Within r2SCAN+rVV10, a CoSi2(111) (Fm-3m)/Pt3Ge(101) (I4/mcm) junction is found to have a separation work of 3.33 J m-2, a shortest nearest-neighbour distance across the interface of 2.33 Å and a contact potential Vc of -0.22 eV.
Within r2SCAN+rVV10, Zn(0001) on Ga-ended Ti2GaC(0001) (211 MAX structure) is found to have an ideal work of separation (W_sep) of 1.82 J m-2, a θc of 0 ° and an interfacial spacing d of 2.27 Å.
Within r2SCAN+rVV10, an YNiSb(100) (F-43m)/BeO(11-20) (P63mc) junction is found to have a separation work of 0.62 J m-2, a shortest nearest-neighbour distance across the interface of 2.00 Å and a potential step due to the interface dipole of 0.60 eV.
Within r2SCAN+rVV10, a SrP(10-10) (P-62m)/BaTiO3(100) (P4mm) junction is found to have a separation work of 1.60 J m-2, a shortest nearest-neighbour distance across the interface of 2.31 Å and a potential step due to the interface dipole of -1.08 eV.
Within r2SCAN+rVV10, a FeNi(101) (P4/mmm)/Ga2O3(0001) (R-3c) junction (remark: this method failed a lab check: work of separation) is found to have a separation work of 1.99 J m-2.
Within r2SCAN+rVV10, I-42d AgInSe2(110) on F-43m TiCoSb(110) is found to have a separation work of 1.90 J m-2, a shortest nearest-neighbour distance across the interface of 2.35 Å and a potential step due to the interface dipole of 0.43 eV.
Within r2SCAN+rVV10, Ni(111) on top of Sr-terminated SrHfO3(101) (remark: this method failed a lab check: a work of adhesion's change between two substrates) is found to have an ideal work of separation (W_sep) of 1.45 J m-2, a work of adhesion (lesser of the work of separation and twice the metal surface energy) of 1.45 J m-2 and a θc of 114 °.
Within r2SCAN+rVV10, Pmn21 Cu3AsS4(010) on P63mc ZnS(10-10) [4H polytype] is found to have a separation work of 0.60 J m-2, a shortest nearest-neighbour distance across the interface of 2.29 Å and a potential step due to the interface dipole of -0.24 eV.
Pm-3m ScAl3(111) on Fd-3m MgRh2O4(111) was studied in r2SCAN+rVV10 (remark: this method failed a lab check: work of separation), where its separation work equals 3.29 J m-2.
a WN(0001) (P-6m2)/Al4C3(0001) (R-3m) junction was studied in r2SCAN+rVV10 (remark: this method failed a lab check: work of separation), where its separation work equals 2.36 J m-2.
Within r2SCAN+rVV10, a HfZrO4(101) (P-1) [baddeleyite (-101)]/Rb2P3(111) (Fmmm) junction is found to have a separation work of 0.51 J m-2, a shortest nearest-neighbour distance across the interface of 2.64 Å and a potential step due to the interface dipole of 1.47 eV.
Within r2SCAN+rVV10, Pt(111) on top of Li2O(111) (remark: this method failed a lab check: a work of adhesion's change between two substrates) is found to have an ideal work of separation (W_sep) of 0.86 J m-2, a work of adhesion (lesser of the work of separation and twice the metal surface energy) of 0.86 J m-2 and a θc of 126 °.